Computed values

Compound & Symmetry & Functional & Result \\
\hline
BaPdS2 & Cmcm & r²SCAN+rVV10 and r²SCAN & α$_{e}$ 2.02; electron polaron stabilization energy 36 meV; polaron effective mass m*$_{p}$ (electron) 0.80 m₀; Fröhlich polaron coupling constant for holes 3.82; binding energy of the hole polaron 71 meV; average longitudinal optical (LO) phonon energy 17 meV \\
clinoenstatite (MgSiO3) & P21/c & DFT (r2SCAN) & square root of the per-axis mean-square displacement (MSD) of Mg at 0 K 0.050 Å; square root of the per-axis mean-square displacement (MSD) of Si at 0 K 0.040 Å; square root of the per-axis mean-square displacement (MSD) of O at 0 K 0.053 Å \\